Computed values

* tetragonal PtNb$_2$(101) slab [I4/mcm], t$_{film}$ = 6.0 Å: PBEsol average DOS within approximately ±0.2 eV of the Fermi level 1.114 states/eV per atom
* La4GaSb [C2/c], (100) surface, 12.3 Å film: r²SCAN average DOS within approximately ±0.2 eV of the Fermi level 1.105 states/eV per atom
* hexagonal Sn$_2$GaLa$_6$(10$\bar{1}$0) slab [P$\bar{6}$2m], t$_{film}$ = 21.2 Å: AM05 average DOS within approximately ±0.2 eV of the Fermi level 1.286 states/eV per atom
* rhombohedral ordered Hf$_{0.5}$Zr$_{0.5}$Cu$_3$ [R$\bar{3}$]: vdW-DF3-opt2 average DOS within approximately ±0.2 eV of the Fermi level 0.665 states/eV per atom
* hexagonal Cu$_2$Au$_3$Zr$_3$ [P$\bar{6}$2m]: r²SCAN+D3(BJ)-ATM average DOS within approximately ±0.2 eV of the Fermi level 0.930 states/eV per atom
* tetragonal RuGeSi(001) slab [P4/nmm], t$_{film}$ = 21.5 Å: HSE06 average DOS within approximately ±0.2 eV of the Fermi level 0.269 states/eV per atom
* tetragonal AlCu$_2$Sc$_3$(101) slab [P4/mmm], t$_{film}$ = 12.3 Å: r²SCAN average DOS within approximately ±0.2 eV of the Fermi level 0.715 states/eV per atom
* tetragonal Co$_5$V$_4$(110) slab [I4/mmm], t$_{film}$ = 10.7 Å: r²SCAN average DOS within approximately ±0.2 eV of the Fermi level 1.147 states/eV per atom